First-principles data

crystal & system & functional & remark & result \\
\hline
amorphous In-Ga-Zn oxide (In:Ga:Zn = 3:2:1) & O atom (bonded to 4 In; 3.38 Å from the defect) at an O vacancy with one H 2.4 Å away (charge -1; as H on metal; the missing O was bonded to 1 In, 1 Ga and 2 Zn; the metals nearest to the vacant site are In at 1.7 Å, In at 1.9 Å, Ga at 2.5 Å, In at 2.5 Å and In at 3.4 Å) & r2SCAN meta-GGA & such values missed their lab check; a learned potential made the glass; it may ionize in a larger cell; metals trap two of the electrons, and in HSE06 such forms are almost never as stable as charge +1 & C_Q (e²qQ/h) of ¹⁷O -1.33 MHz; asymmetry parameter of the nuclear quadrupole interaction 0.46 \\
amorphous Ga-Zn oxide (Ga:Zn = 1:1) & O atom (bonded to 2 Ga and 1 Zn; 3.86 Å from the defect) at an O vacancy holding one H (charge -1; as H on metal; the missing O was bonded to 2 Ga and 1 Zn; nearest metals Zn at 1.7 Å, Ga at 1.9 Å, Zn at 2.5 Å, Zn at 3.0 Å and Ga at 3.1 Å) & LAK on r²SCAN geometries & such values missed their lab check; a learned potential made the glass; metals trap two of the electrons; includes a lasting rearrangement of the glass & C_Q (e²qQ/h) of ¹⁷O 5.69 MHz \\
amorphous ternary oxide containing indium and gallium in a mole ratio of 3 to 1 & O atom (bonded to 3 In at 2.11 to 2.17 Å), quenched sample no. 6, free of defects & LAK on r²SCAN geometries & such values missed their lab check; a learned potential made the glass & C_Q (e²qQ/h) of ¹⁷O 4.09 MHz \\
amorphous ternary oxide containing indium and gallium in a mole ratio of 1 to 2 & O atom (bonded to 3 Ga; 1.68 Å from the defect) at an O vacancy with one H 3.4 Å away (charge +1; as H on metal; the missing O was bonded to 1 In and 3 Ga; the metals nearest to the vacant site are Ga at 1.8 Å, Ga at 2.0 Å, Ga at 2.2 Å, In at 2.7 Å and Ga at 3.3 Å) & LAK on r²SCAN geometries & such values missed their lab check; a learned potential made the glass & C_Q (e²qQ/h) of ¹⁷O 6.41 MHz \\
amorphous In-Ga-Zn oxide (In:Ga:Zn = 4:1:1) & O atom (bonded to 3 In and 1 Ga; 2.84 Å from the defect) at interstitial H (charge -1; as H on metal; nearest metals Zn at 1.8 Å, In at 1.8 Å, Zn at 3.2 Å, Ga at 3.4 Å and Ga at 3.7 Å) & r2SCAN meta-GGA & such values missed their lab check; a learned potential made the glass; usually not the lowest form at this charge; includes a lasting rearrangement of the glass; the sign means little, as η is near 1 & C_Q (e²qQ/h) of ¹⁷O -2.81 MHz; asymmetry parameter of the nuclear quadrupole interaction 0.97 \\
amorphous ternary oxide containing indium and gallium in a mole ratio of 1 to 1 & O atom (bonded to 1 In and 2 Ga at 1.90 to 2.08 Å), quenched sample no. 6, free of defects & r²SCAN with semicore states & such values missed their lab check; a learned potential made the glass & C_Q (e²qQ/h) of ¹⁷O 5.08 MHz \\
amorphous ternary oxide containing indium and gallium in a mole ratio of 2 to 1 & O atom (bonded to 3 In; 3.07 Å from the defect) at an O vacancy (charge 0; the missing O was bonded to 1 In and 2 Ga; nearest metals In at 1.5 Å, Ga at 1.9 Å, In at 3.2 Å, Ga at 3.2 Å and Ga at 3.4 Å) & LAK on r²SCAN geometries & such values missed their lab check; a learned potential made the glass; includes a lasting rearrangement of the glass & C_Q (e²qQ/h) of ¹⁷O 4.00 MHz \\
amorphous ternary oxide containing indium and zinc in a mole ratio of 1 to 2 & O atom (bonded to 1 In and 3 Zn at 1.95 to 2.51 Å), quenched sample no. 6, free of defects & r²SCAN with semicore states & such values missed their lab check; a learned potential made the glass & C_Q (e²qQ/h) of ¹⁷O 4.69 MHz \\
amorphous 1:1:4 indium-gallium-zinc oxide & O atom (bonded to 2 In and 2 Zn; 3.60 Å from the defect) at interstitial H (charge -1; as H on metal; nearest metals Zn at 1.9 Å, In at 1.9 Å, Zn at 2.2 Å, Zn at 2.5 Å and Zn at 3.2 Å) & HSE06 on r²SCAN geometries & such values missed their lab check; a learned potential made the glass; usually not the lowest form at this charge; includes a lasting rearrangement of the glass & C_Q (e²qQ/h) of ¹⁷O -3.34 MHz \\
amorphous 1:4:1 indium-gallium-zinc oxide & O atom (bonded to 1 In and 2 Ga; 3.34 Å from the defect) at interstitial H (charge -1; as H on metal; nearest metals Ga at 1.5 Å, Ga at 2.6 Å, Ga at 2.6 Å, In at 2.9 Å and Zn at 3.2 Å) & LAK on r²SCAN geometries & such values missed their lab check; a learned potential made the glass; usually not the lowest form at this charge; includes a lasting rearrangement of the glass & C_Q (e²qQ/h) of ¹⁷O 3.33 MHz \\
amorphous In-Zn oxide (In:Zn = 1:1) & O atom (bonded to 1 In and 2 Zn; 3.42 Å from the defect) at interstitial H (charge +1; as a hydroxyl; nearest metals In at 2.6 Å, In at 2.6 Å, In at 2.8 Å, Zn at 2.9 Å and Zn at 3.1 Å) & LAK on r²SCAN geometries & such values missed their lab check; a learned potential made the glass & C_Q (e²qQ/h) of ¹⁷O 4.64 MHz \\
amorphous 2:1:3 indium-gallium-zinc oxide & O atom (bonded to 1 In and 2 Zn; 3.71 Å from the defect) at interstitial H (charge -1; as H on metal; nearest metals Ga at 1.6 Å, In at 2.1 Å, In at 2.9 Å, Zn at 3.4 Å and Ga at 3.7 Å) & HSE06 on r²SCAN geometries & such values missed their lab check; a learned potential made the glass; usually not the lowest form at this charge; includes a lasting rearrangement of the glass & C_Q (e²qQ/h) of ¹⁷O 5.62 MHz \\
amorphous ternary oxide containing indium and gallium in a mole ratio of 1 to 5 & O atom (bonded to 2 Ga; 1.54 Å from the defect) at interstitial H (charge +1; as a hydroxyl; nearest metals Ga at 2.4 Å, Ga at 2.5 Å, In at 2.5 Å, Ga at 2.7 Å and Ga at 3.3 Å) & LAK on r²SCAN geometries & such values missed their lab check; a learned potential made the glass & C_Q (e²qQ/h) of ¹⁷O -4.65 MHz \\
amorphous 5:1:6 indium-gallium-zinc oxide & O atom (bonded to 1 In and 3 Zn; 3.20 Å from the defect) at an O vacancy (charge 0; the missing O was bonded to 1 In and 2 Zn; nearest metals In at 1.3 Å, Zn at 1.7 Å, Zn at 2.7 Å, Zn at 2.8 Å and Zn at 3.2 Å) & r2SCAN meta-GGA & such values missed their lab check; a learned potential made the glass; includes a lasting rearrangement of the glass & C_Q (e²qQ/h) of ¹⁷O 2.26 MHz; asymmetry parameter of the nuclear quadrupole interaction 0.48 \\
amorphous In-Zn oxide (In:Zn = 1:5) & O atom (bonded to 4 Zn; 2.91 Å from the defect) at an O vacancy holding one H (charge -1; as H on metal; the missing O was bonded to 1 In and 3 Zn; nearest metals Zn at 1.6 Å, Zn at 1.9 Å, In at 2.1 Å, Zn at 2.5 Å and Zn at 3.1 Å) & r2SCAN meta-GGA & such values missed their lab check; a learned potential made the glass; it may ionize in a larger cell; metals trap two of the electrons, and in HSE06 such forms are almost never as stable as charge +1; the sign means little, as η is near 1 & C_Q (e²qQ/h) of ¹⁷O -2.27 MHz; asymmetry parameter of the nuclear quadrupole interaction 0.98 \\
InGaZnO$_{4}$ in the amorphous phase & O atom (bonded to 2 In and 1 Ga; 3.50 Å from the defect) at an O vacancy holding one H (charge -1; as H on metal; the missing O was bonded to 3 In and 1 Zn; nearest metals In at 1.7 Å, Zn at 1.7 Å, In at 2.1 Å, In at 2.5 Å and Ga at 3.6 Å) & LAK on r²SCAN geometries & such values missed their lab check; a learned potential made the glass; it may ionize in a larger cell; metals trap two of the electrons, and in HSE06 such forms are almost never as stable as charge +1 & C_Q (e²qQ/h) of ¹⁷O 3.81 MHz \\